* a free-standing (110) film of 6 cation layers cut from rutile (P42/mnm) TiO2, 2×1 cell, bare, doped with 1 Ba for Ti and 1 O vacancy per 38 Å² cell, dopants in the second cation layer: r2SCAN on r2SCAN+rVV10 geometries (remark: not checked against measurements) solution energy (taking up rock-salt BaO and giving off rutile TiO2) 0.257 eV per Ba, change on doping in the vacuum-level step (face near the dopants minus far face) 0.31 eV
* freestanding Hf0.5Zr0.5O2 membrane with (-111) faces and 6 cation layers, derived from the monoclinic P21/c polymorph, Hf and Zr in alternate planes, bare, doped with 1 Ba for Hf and 1 O vacancy per 44 Å² cell, dopants in the middle layers: r2SCAN+rVV10 (remark: not checked against measurements) solution energy (taking up rock-salt BaO and giving off monoclinic HfO2) 1.937 eV per Ba, magnitude of the change on doping in the vacuum-level step 0.27 eV